DFT results

Al2SbAs (P-4m2), bismuth-for-antimony substitution, alloy with ordered site occupancies, growth conditions best suited to forming the defect, μ_Bi − μ_Bi(elemental) = 0 eV, μ_Sb − μ_Sb(elemental) = -0.48 eV / r²SCAN+rVV10 with HSE06 band edges (remark: the defect may not keep this charge in a larger cell; not checked against measurements) / ΔE_f(q = +2) with the Fermi energy at the VBM: 0.86 eV / ΔE_f(q = +1) with the Fermi energy at the VBM: 0.30 eV
NbSi2 (P6222), lanthanum diffusion by exchange with a vacancy, substituting for Si, as a complex with a vacant Si site / RPBE on r²SCAN geometries (remark: not checked against measurements) / binding energy of the solute–vacancy pair (positive values mean binding): 2.59 eV
beta-Ga2O3, pair made of a carbon-for-oxygen substitution and a lithium-for-gallium substitution, charge +1, spin 1/2, on the Ga site with 6 O at a mean 2.00 Å and the O site with 4 Ga at a mean 2.01 Å, about Cs symmetry, nucleus: Ga with 4 O at 1.82 to 1.90 Å, 2.94 Å from the atom with the most spin, mean of 2 alike / PBEsol on HSE06 geometries (remark: this charge is never the stable one) / e²qQ/h for ⁶⁹Ga: 16.9 MHz / atomic spin population (Voronoi partitioning): 0.020 electrons
a-SiO2 with 4.1 surface OH sites per nm², band of the C-C stretch of CH bonded to two C and Ru (the lower in wavenumber of 2 such; one mode per cell) at the reacting site before the step O-H* + O-Ru(C5H5)* → (O)2Ru* + CpH (earlier: RuCp2 binds at O-H and loses Cp as CpH), 1.5 nm² supercell / r²SCAN+rVV10 (remark: not checked against measurements; one small patch, and a learned potential made the glass) / integrated IR absorption intensity per cell, polarised along the surface normal: 0.6 km/mol